DFT results

Compound	Space group	Case	Method	Remark	Result
PbGaF7 (lead gallium fluoride)	No. 12	-	r2SCAN+rVV10	-	magnetic moment 0.00 μB/atom
Ca3Pb3Bi6Te16 (calcium lead bismuth telluride)	No. 166	-	DFT (r2SCAN)	-	density 6.84 g/cm³; energy above competing phases 63 meV/atom; cohesive energy 2.91 eV/atom; states at Fermi level 0.65 per eV per atom
Re7OsAl8Si8 (rhenium osmium aluminum silicide)	No. 107	-	DFT (r2SCAN)	-	density 9.96 g/cm³; energy above competing phases 41 meV/atom; cohesive energy 5.78 eV/atom; states at Fermi level 0.16 per eV per atom
SnGe2	P-3m1	(11-23) surface	DFT (r2SCAN)	-	surface energy 0.98 J/m2
(010) Be3N10Si5Zn2 surface	No. 7	-	DFT (r2SCAN)	-	surface energy 2.40 J/m2
Bi11PtTa3MoO28	P1	-	DFT (r2SCAN)	-	volume 14.8 Å³/atom
La-Ir compound La2Ir	No. 166	-	DFT (r2SCAN)	-	density 7.89 g/cm³; cohesive energy 5.68 eV/atom; states at Fermi level 0.929 per eV per atom
B2O5Th	No. 152	-	hybrid DFT (HSE06)	-	calculated least direct gap 6.81 eV
Ba-Pt-Au-Al compound Ba5PtAuAl18	No. 2	-	DFT (r2SCAN)	-	volume 23.2 Å³/atom
Cu2GaAlTe4	Pmn21	(010) surface	r2SCAN+rVV10	-	surface energy 0.32 J/m2
NaAg2Mg2Ga3S8	P2	-	the study of doping limits (r2SCAN, against HSE06's band edges)	-	p-type doping limit above the valence-band top 1.14 eV; n-type doping limit below the conduction-band bottom 1.12 eV; lower doping limit 1.12 eV
RbLaTa2O7	P4/mmm	-	hybrid DFT (HSE06)	-	magnetic moment 0.00 μB/atom
Nb-Fe compound NbFe2	No. 227	-	DFT (r2SCAN)	-	largest atomic moment 2.50 μB; magnetisation 1.26 T; size of the spin polarisation at Fermi level 47 %; lead of parallel spins over the best other order 18 meV per magnetic atom
Ba2Gd5Sb3Te4	No. 139	-	DFT (r2SCAN)	-	bulk modulus 48 GPa
AcS	Fm-3m	-	r2SCAN+rVV10	-	formation energy -2.33 eV/atom
CsTh4Al3Si7 (cesium thorium aluminum silicide)	No. 187	-	DFT (r2SCAN)	-	formation energy -0.43 eV/atom
NbAs (niobium arsenide)	No. 59	(001) facet	DFT (r2SCAN)	-	surface energy 0.94 J/m2
Cs4Hg2Br3 (cesium mercury bromide)	No. 123	-	r2SCAN+rVV10	-	volume 39.0 Å³/atom
HfZrSe4 (hafnium zirconium selenide)	No. 26	-	hybrid DFT (HSE06)	-	calculated least direct gap 1.12 eV
La6O6Se3Te2Zn2	No. 119	-	evGW0 from r2SCAN	-	least direct gap by evGW0 3.20 eV
Ge8O47SeTi16	No. 6	-	hybrid DFT (HSE06)	-	calculated band gap with spin-orbit coupling 3.64 eV; density 2.57 g/cm³; energy above competing phases 72 meV/atom
HfNi14Si (hafnium nickel silicide)	No. 123	(101) facet	DFT (r2SCAN)	on the HfNi7 side of (101), with the saddle 0.65 eV below the gas	barrier to splitting gaseous NH3 in r2SCAN 0.00 eV
Cr2Si	I4/mcm	(211) surface	DFT (r2SCAN)	-	surface energy 1.75 J/m2
HgBe2Te3 (mercury beryllium telluride)	No. 119	-	DFT (r2SCAN)	-	formation energy -0.33 eV/atom